{"compound": "TiTaMo", "space_group": "P4/nmm, tetragonal", "method": "DFT (r2SCAN)", "remark": "the magnetic order is undecided", "total magnetic moment per atom [Bohr magnetons per atom]": 0.00}
{"compound": "NdIrGe", "space_group": "Pnma, orthorhombic", "method": "DFT (r2SCAN)", "remark": "4f moments left out", "total magnetic moment per atom [Bohr magnetons per atom]": 0.00}